[PBE] CuGaO2 [P6_3/mmc], lattice fixed to that of CuAlO2: mean nearest-neighbour distance = 1.858 Å, avg. NN distance at the Ga site (6 neighbors) = 1.956 Å
[rev-vdW-DF2] Ga3B3N5P [P-6m2], on the lattice of Al3B3N5P: mean nearest-neighbour distance = 1.722 Å, avg. NN distance at the Ga site (3 neighbors) = 1.722 Å
[PBE] CdC6 [P6/mmm]: mean nearest-neighbour distance = 1.831 Å, a = 4.272 Å
[PBE] PtNiGe2 [P2_1/m], (001) in-plane biaxial strain of +1%, no out-of-plane cell relaxation: mean nearest-neighbour distance = 2.433 Å, shortest Ge nearest-neighbour distance = 2.371 Å, maximum distance from Ge to its first-shell neighbors = 2.907 Å
[r2SCAN] MgSnSiO5 [Amm2], uniaxial strain ∥ [001]: +2.4%, transverse dimensions constant: mean nearest-neighbour distance = 1.880 Å, shortest Si nearest-neighbour distance = 1.696 Å, maximum distance from Si to its first-shell neighbors = 1.947 Å
[PBE] HfZr3Se8 [C2/m], +1.8% shear strain between [100] and [010]: mean nearest-neighbour distance = 2.688 Å, shortest Se nearest-neighbour distance = 2.655 Å, maximum distance from Se to its first-shell neighbors = 3.045 Å
[PBE] In8TeSeS6 [Cm], (010) in-plane biaxial strain of -1.5%, no out-of-plane cell relaxation: mean nearest-neighbour distance = 2.567 Å, shortest Se nearest-neighbour distance = 2.653 Å, maximum distance from Se to its first-shell neighbors = 2.687 Å
[r2SCAN] MoSnS2Se2, sheet: mean nearest-neighbour distance = 2.507 Å, out-of-plane distance between the outermost atoms = 3.170 Å, a = 3.515 Å, unit-cell edge length b = 6.599 Å, avg. NN distance at the Mo site (6 neighbors) = 2.479 Å
[PBEsol] AuGaO3 [C2/c], on the lattice of AuAlO3: mean nearest-neighbour distance = 1.964 Å, avg. NN distance at the Ga site (4 neighbors) = 1.947 Å
[PBEsol] Ta3CN2 [Pmm2], uniaxial strain ∥ [100]: -2.4%, transverse dimensions constant: mean nearest-neighbour distance = 2.078 Å, shortest N nearest-neighbour distance = 2.034 Å, maximum distance from N to its first-shell neighbors = 2.155 Å
[r2SCAN] scheelite HfGeO4, [100]–[001] shear strain: +4.5%: mean nearest-neighbour distance = 1.831 Å, shortest Hf nearest-neighbour distance = 2.107 Å, maximum distance from Hf to its first-shell neighbors = 2.312 Å
[PBEsol] soda niter (NaNO3), (0001) in-plane biaxial strain of +2.4%, no out-of-plane cell relaxation: mean nearest-neighbour distance = 1.500 Å, shortest O nearest-neighbour distance = 1.263 Å, maximum distance from O to its first-shell neighbors = 1.263 Å
[PBE] Co3Ni4Ag [P2/m], on the lattice of Co3Ni4Cu: mean nearest-neighbour distance = 2.423 Å, avg. NN distance at the Ag site (12 neighbors) = 2.518 Å
[PBEsol] Co3Au3Sn2 [Pmm2], lattice fixed to that of Co3Cu3Sn2: mean nearest-neighbour distance = 2.525 Å, avg. NN distance at the Au site (12 neighbors) = 2.650 Å
[rev-vdW-DF2] WMo3Te8 [Imm2], uniaxial strain ∥ [010]: +2.4%, transverse dimensions constant: mean nearest-neighbour distance = 2.734 Å, shortest W nearest-neighbour distance = 2.736 Å, maximum distance from W to its first-shell neighbors = 2.738 Å
[PBE] tetragonal perovskite SrRuO3 [I4/mcm], (001) in-plane biaxial strain of +2.4%, no out-of-plane cell relaxation: mean nearest-neighbour distance = 2.141 Å, shortest Sr nearest-neighbour distance = 2.614 Å, maximum distance from Sr to its first-shell neighbors = 3.090 Å
[PBE] RhNiAl2 [P4/mmm], uniaxial strain ∥ [001]: +2.4%, transverse dimensions constant: mean nearest-neighbour distance = 2.560 Å, shortest Rh nearest-neighbour distance = 2.610 Å, maximum distance from Rh to its first-shell neighbors = 2.610 Å
[LDA] Au3AgIn [P3m1], (0001) in-plane biaxial strain of +2%, no out-of-plane cell relaxation: mean nearest-neighbour distance = 2.730 Å, shortest Au nearest-neighbour distance = 2.699 Å, maximum distance from Au to its first-shell neighbors = 3.203 Å
[PBE] YCd2Ge2 [P-3m1], lattice fixed to that of YAl2Ge2: mean nearest-neighbour distance = 2.686 Å, avg. NN distance at the Cd site (4 neighbors) = 2.675 Å
[PBEsol] Al3GaO6 [Cm], (010) in-plane biaxial strain of -4.5%, no out-of-plane cell relaxation: mean nearest-neighbour distance = 1.753 Å, shortest Ga nearest-neighbour distance = 1.877 Å, maximum distance from Ga to its first-shell neighbors = 2.004 Å
[LDA] La2Ag4PbGa [R-3m], +1.8% shear strain between [1-100] and [0001]: mean nearest-neighbour distance = 2.903 Å, shortest Pb nearest-neighbour distance = 3.121 Å, maximum distance from Pb to its first-shell neighbors = 3.476 Å
[PBEsol] MnVP2 [Pmn21], -3% uniaxial strain along [100], other dimensions held: mean nearest-neighbour distance = 2.292 Å, shortest V nearest-neighbour distance = 2.284 Å, maximum distance from V to its first-shell neighbors = 2.369 Å
[PBEsol] CdZnTe2 [P3m1], (0001) in-plane biaxial strain of +3%, no out-of-plane cell relaxation: mean nearest-neighbour distance = 2.718 Å, shortest Te nearest-neighbour distance = 2.660 Å, maximum distance from Te to its first-shell neighbors = 2.831 Å
[PBEsol] FeCr2S4 [Fd-3m], uniaxial strain ∥ [110]: +2.4%, transverse dimensions constant: mean nearest-neighbour distance = 2.277 Å, shortest Fe nearest-neighbour distance = 2.236 Å, maximum distance from Fe to its first-shell neighbors = 2.247 Å